DFT results

| Crystal | Symmetry | Case | Theory | Remark | Result |
|---|---|---|---|---|---|
| Cs2CdSnCl6 | Fm-3m | I substituting for Cl, 1 in 18 | DSH+SOC | - | computed largest Eg near the Fermi energy 3.580 eV; computed occupied-unoccupied gap 3.580 eV |
| SnGe3Se8 | C2 | Si substituting for Ge (site 2 of 2), 16.7% Si | DFT-HSE06 | - | computed largest Eg near the Fermi energy 2.572 eV; computed occupied-unoccupied gap 2.572 eV |
| Hf4S3Se5 | Pm | neutral V_Hf defect (site 1 of 4), 24-atom supercell | r²SCAN+D3(BJ) | doubtful: the cell, or its vacuum, may be too small for this result | computed largest Eg near the Fermi energy 0.840 eV; computed occupied-unoccupied gap 0.105 eV |
| Rb2Zn3O4 | C2/c | neutral V_Rb defect, 36-atom supercell | DFT-HSE06 | - | computed largest Eg near the Fermi energy 2.980 eV; computed occupied-unoccupied gap 0.000 eV; net μ_spin per cell 1 μB; largest local spin magnetic moment μ_spin 0.131 μB |
| Ga2SSe2 | I41md | - | RS-DDH | - | computed largest Eg near the Fermi energy 3.178 eV; computed occupied-unoccupied gap 3.178 eV |
| RbNa4I5 | C2/m | neutral I_Na defect (site 1 of 2), 30-atom supercell | PBE0 | doubtful | computed largest Eg near the Fermi energy 3.070 eV |
| AuCoS2 | P63/mmc | Rh substituting for Co, 1 in 8 | DFT-HSE06 | - | computed largest Eg near the Fermi energy 1.270 eV; computed occupied-unoccupied gap 1.270 eV |
| Mg3GaAlN4 | Cc | - | DFT-HSE06 | - | computed largest Eg near the Fermi energy 3.346 eV; computed occupied-unoccupied gap 3.346 eV |